crystal	system	functional	remark	initial-state O 1s core-level binding energy shift relative to the O average in the defect-free film [eV]	initial-state ΔBE(O 1s) vs. the same atom without the defect [eV]
amorphous gallium-zinc oxide (5:1 Ga:Zn)	O atom (bonded to 3 Ga; 2.60 Å from the defect) at an O vacancy (charge +2; the missing O was bonded to 3 Ga; nearest metals Ga at 1.8 Å, Ga at 1.9 Å, Ga at 2.6 Å, Ga at 3.2 Å and Ga at 3.3 Å)	r2SCAN	not checked against measurements; a learned potential made the glass; includes a lasting rearrangement of the glass; without the cell's charged background, about 0.2 eV higher per unit of positive charge; with the core hole its sign may differ	-0.33	0.00